First-principles data

The reaction N-H* + ZrCp(NMe2)3 → N-Zr(C5H5)(NMe2)2* + HNMe2 (first ligand exchange) on NH₂-terminated α-cristobalite SiO₂(101) (4.9 groups per nm²) (1.63 nm² cell) was studied in r2SCAN+rVV10 (remark: the surface is metastable, as it has a lower form), where its TS bond length of the new H-N bond equals 1.36 Å, its TS bond length of the new Zr-N bond equals 2.50 Å, its saddle-point distance R(N···H) of the bond broken in the reaction equals 1.24 Å, its saddle-point distance R(Zr···N) of the bond broken in the reaction equals 2.30 Å and its lower bound on the imaginary frequency of the transition state equals 1053 1/cm.
Within r2SCAN+rVV10, the reaction O-H* + O-Ta(NtBu)(NEt2)2* → (O)2Ta(NtBu)(NEt2)* + HNEt2 (later ligand exchange; following O-H* + Ta(NtBu)(NEt2)3 → O-Ta(NtBu)(NEt2)2* + HNEt2; the grafted Ta is bonded to two O of the surface) on amorphous InGaZnO₄ with 6.9×10¹⁴ OH/cm² (1.16 nm² cell) (remark: one patch of a glass that a learned potential made) is found to have a d(H–N) at the TS (bond formed) of 1.33 Å, a transition-state interatomic distance of the O–H bond broken in the reaction of 1.19 Å, a transition-state interatomic distance of the Ga–N bond broken in the reaction of 3.17 Å, a transition-state interatomic distance of the Ta–N bond broken in the reaction of 2.13 Å and a lower bound on the imaginary frequency of the transition state of 729 1/cm.
Within r2SCAN+rVV10, the reaction O-W(NtBu)2(NMe2)* + H2O → O-W(NtBu)2(OH)* + HNMe2 (co-reactant's ligand exchange; following O-H* + W(NtBu)2(NMe2)2 → O-W(NtBu)2(NMe2)* + HNMe2; the grafted W is bonded to two O of the surface) on hydroxylated monoclinic HfO2(-111), with 2.3 terminal OH and 2.3 bridging OH per nm² (1.31 nm² cell) is found to have a d(H–N) at the TS (bond formed) of 2.03 Å, a d(W–O) at the TS (bond formed) of 2.39 Å, a transition-state interatomic distance of the O–H bond broken in the reaction of 0.98 Å, a transition-state interatomic distance of the Hf–N bond broken in the reaction of 4.17 Å, a transition-state interatomic distance of the W–N bond broken in the reaction of 2.05 Å and a lower bound on the imaginary frequency of the transition state of 208 1/cm.
The reaction O-SiH(NMe2)2* + H2O → O-SiH(NMe2)(OH)* + HNMe2 (co-reactant's ligand exchange; following O-H* + SiH(NMe2)3 → O-SiH(NMe2)2* + HNMe2; the grafted Si is bonded to one O of the surface) on hydroxylated α-Al₂O₃(0001) slab carrying 15.3 bridging OH groups per square nanometre (1.37 nm² cell) was studied in r2SCAN+rVV10, where its TS bond length of the new H-N bond equals 1.10 Å, its TS bond length of the new Si-O bond equals 2.18 Å, its saddle-point distance R(O···H) of the bond broken in the reaction equals 1.46 Å, its saddle-point distance R(Si···N) of the bond broken in the reaction equals 1.90 Å and its lower bound on the imaginary frequency of the transition state equals 283 1/cm.
The reaction N-Zr(NMe2)3* + N2H4 → N-Zr(NMe2)2(NHNH2)* + HNMe2 (co-reactant's ligand exchange; following N-H* + Zr(NMe2)4 → N-Zr(NMe2)3* + HNMe2; the grafted Zr is bonded to one NH and one NH2 of the surface) on β-Si3N4(0001) with 6.0 NH2 and 6.0 NH per nm² (1.50 nm² cell) was studied in r2SCAN+rVV10, where its TS bond length of the new H-N bond equals 1.34 Å, its TS bond length of the new Zr-N bond equals 2.40 Å, its saddle-point distance R(N···H) of the bond broken in the reaction equals 1.25 Å, its saddle-point distance R(Zr···N) of the bond broken in the reaction equals 2.40 Å and its lower bound on the imaginary frequency of the transition state equals 1068 1/cm.